We ran DFT (LDA) on VNi5As (P4/mmm) and found that its magnetization M is 0.05 μ_B/atom.
When RuCo2PtSi2 (P4mm) is calculated with DFT-r2SCAN, the magnetization M is 0.33 μ_B/atom.
When the Ni2PtF8 (1 0 0) surface (C2/m) (9.2 Å thick layer) is calculated with HISS (remark: not the ground state), the magnetization M is 0.36 μ_B/atom.
We ran DFT (LDA) on the (11-20) surface of VS (P-6m2) (7.8 Å film) and found that its magnetization M is 0.40 μ_B/atom.
When the TiFeCoSn (1 1 0) surface (F-43m) (4.2 Å thick layer) is calculated with r²SCAN+rVV10 (remark: doubtful), the magnetization M is 0.64 μ_B/atom.
When a (100)-oriented film of Fe2Pd8Ag (film thickness ~13 Å, plane indexed on the ordered lattice, Mn replacing the outermost Fe atoms) is calculated with DFT-PBEsol, the magnetization M is 0.84 μ_B/atom.
We ran DFT-r2SCAN on FeNi4Pt4 (I4/mmm) and found that its magnetization M is 0.88 μ_B/atom.
When a (100)-oriented film of V2MnPd8 (film thickness ~13 Å, plane indexed on the ordered lattice, Ag replacing the outermost Pd atoms) is calculated with DFT-PBEsol (remark: doubtful), the magnetization M is 0.50 μ_B/atom.
When a (001) film of Pt2NiCu3 (about 11 Å thick (on the ordered crystal's own axes), with Fe for the outermost Cu) is calculated with DFT-HSE06, the magnetization M is 0.85 μ_B/atom.
We ran WC on a (110)-oriented film of CoFe (around 8 angstroms thick, outermost iron swapped out for platinum) and found that its magnetization M is 1.63 μ_B/atom.
When ZrCrGe (P-62m) is calculated with DFT-PBEsol, the magnetization M is 0.54 μ_B/atom.
When Pd5Ni7 (C2/m) is calculated with DFT-r2SCAN, the magnetization M is 0.62 μ_B/atom.
We ran HISS on CoCu3Al (I4mm) and found that its magnetization M is 0.43 μ_B/atom.
When the Pd5Ni (1 1 0) surface (P4/mmm) (3.8 Å thick layer) is calculated with DFT-PBEsol, the magnetization M is 0.38 μ_B/atom.
We ran DFT-HSE06 on a (110)-oriented film of YMnAu4 (around 8 angstroms thick, outermost gold swapped out for palladium) and found that its magnetization M is 0.79 μ_B/atom.
We ran DFT-PBEsol on a (001)-oriented film of NdTeCl (around 8 angstroms thick, outermost tellurium swapped out for sulfur) and found that its magnetization M is 1.00 μ_B/atom.
We ran DFT-PBEsol on the Fe3N2 (0 0 1) surface (Pnma) (16.5 Å thick layer) and found that its magnetization M is 1.04 μ_B/atom.
We ran DFT-HSE06 on the Fe2Hf3Si4 (0 1 0) surface (C2/m) (7.8 Å thick layer) and found that its magnetization M is 0.52 μ_B/atom.
When Ag2FeSnSe4 (Pmn2_1) is calculated with DFT-HSE06 (remark: not the ground state), the magnetization M is 0.50 μ_B/atom.
We ran DFT-PBEsol on V2NiPt3Si6 (Fmm2) and found that its magnetization M is 0.12 μ_B/atom.
We ran HISS on Ba2RhNi (R3m) and found that its magnetization M is 0.29 μ_B/atom.
We ran DFT-r2SCAN on NaLiMnI3Br (P1) and found that its magnetization M is 0.71 μ_B/atom.
When Mn2VCo6Ge3 (Immm) is calculated with r²SCAN+rVV10, the magnetization M is 1.08 μ_B/atom.
When the IrRhCo2 (1 0 0) surface (I-4m2) (3.6 Å thick layer) is calculated with vdW-DF-cx, the magnetization M is 1.16 μ_B/atom.